Simulation summary

According to PBEsol on HSE06 geometries, a pair made of a tantalum-on-zirconium substitution and a calcium-on-zirconium substitution in monoclinic zirconia (charge 0, spin 1/2, about C1 symmetry, nucleus: Zr with 7 O at 2.04 to 2.27 Å, 2.13 Å from the atom with the most spin) (remark: this charge is never the stable one; the isotropic part is numerically unsure by about 3 MHz; the isotropic part lacks core polarization) has an isotropic ⁹¹Zr hyperfine coupling a of 8.58 MHz.